Calculated properties

[PBEsol] tetragonal PdRu [P4/mmm]: electronic density of states near the Fermi level (within about 0.2 eV) = 1.563 states/eV per atom, mean Fermi velocity ⟨vF⟩ = 3.746 10⁵ m/s
[PBEsol] MnLi [Pm-3m], on the lattice of MnV: electronic density of states near the Fermi level (within about 0.2 eV) = 0.947 states/eV per atom, mean Fermi velocity ⟨vF⟩ = 2.726 10⁵ m/s, DOS spin polarization near EF = -56.88 %, largest local spin magnetic moment μ_spin = 3.207 μB
[PBEsol] AlBSb2 [R3m], +1.5% biaxial strain in the (0001) plane: electronic density of states near the Fermi level (within about 0.2 eV) = 0.047 states/eV per atom, strain energy per atom = 4.156 meV per atom, mean in-plane stress (negative in compression) = 1.910 GPa
[WC] tetragonal Cu₃Mn [P4/mmm] (remark: not the ground state): electronic density of states near the Fermi level (within about 0.2 eV) = 0.546 states/eV per atom, mean Fermi velocity ⟨vF⟩ = 4.921 10⁵ m/s, DOS spin polarization near EF = -44.95 %, largest local spin magnetic moment μ_spin = 3.289 μB
[PBEsol] hexagonal InAg₃ [P6̄m2] (remark: doubtful): electronic density of states near the Fermi level (within about 0.2 eV) = 0.283 states/eV per atom, mean Fermi velocity ⟨vF⟩ = 9.419 10⁵ m/s
[r2SCAN+D3(BJ)] trigonal AlGa₃N₂As₂ [P3m1], P = 10 GPa: electronic density of states near the Fermi level (within about 0.2 eV) = 0.111 states/eV per atom
[r2SCAN] cubic titanium aluminide [Pm3̄m], same cell size and shape as ScAl: electronic density of states near the Fermi level (within about 0.2 eV) = 1.193 states/eV per atom, mean Fermi velocity ⟨vF⟩ = 2.786 10⁵ m/s
[PBEsol] orthorhombic W₃CrC₂N₂ [Fmm2]: electronic density of states near the Fermi level (within about 0.2 eV) = 0.378 states/eV per atom, G_VRH = 248.8 GPa, Hill-averaged Young's modulus = 615.8 GPa, ν_VRH = 0.237, polycrystalline longitudinal elastic wave velocity vl = 7.165 km s⁻¹, transverse acoustic velocity vT in polycrystalline form = 4.204 km s⁻¹
[PBE] orthorhombic Cr₃ZrN₄ [Cmmm], P = 9 GPa (remark: doubtful): electronic density of states near the Fermi level (within about 0.2 eV) = 0.484 states/eV per atom
[LDA] rhombohedral Al₄NiPt₃ [R3] (remark: doubtful): electronic density of states near the Fermi level (within about 0.2 eV) = 0.192 states/eV per atom
[revTPSS] hexagonal Cd₂AsBr [P6̄m2]: electronic density of states near the Fermi level (within about 0.2 eV) = 0.225 states/eV per atom, mean Fermi velocity ⟨vF⟩ = 4.150 10⁵ m/s
[PBEsol] monoclinic TaCrN₂ [Cm] (remark: not the ground state): electronic density of states near the Fermi level (within about 0.2 eV) = 0.603 states/eV per atom, mean Fermi velocity ⟨vF⟩ = 3.230 10⁵ m/s, DOS spin polarization near EF = 37.09 %
[r2SCAN] bcc iron [Im3̄m]: electronic density of states near the Fermi level (within about 0.2 eV) = 0.667 states/eV per atom, mean Fermi velocity ⟨vF⟩ = 5.076 10⁵ m/s, DOS spin polarization near EF = -65.95 %, largest local spin magnetic moment μ_spin = 2.885 μB; vs experimental value: ordered moment = 2.18 μB (for Fe, spin moment, 3d plus 4s, neutron diffraction)
[PBEsol] trigonal WNbTaC₃ [P3m1], under uniaxial strain of -1.5% in the [0001] direction (remark: doubtful: the k-mesh, or the interpolation on it, may be too coarse): electronic density of states near the Fermi level (within about 0.2 eV) = 0.379 states/eV per atom
[PBEsol] monoclinic Sn₂Cu₃Ag₃ [Pm], -3% (001) biaxial strain: electronic density of states near the Fermi level (within about 0.2 eV) = 0.255 states/eV per atom, strain energy per atom = 11.00 meV per atom, mean in-plane stress (negative in compression) = -3.253 GPa
[PBEsol] orthorhombic Re₄Y₂SiGeC₂ [Amm2], +0.8% (001) biaxial strain: electronic density of states near the Fermi level (within about 0.2 eV) = 0.477 states/eV per atom, strain energy per atom = 1.973 meV per atom, mean in-plane stress (negative in compression) = 2.610 GPa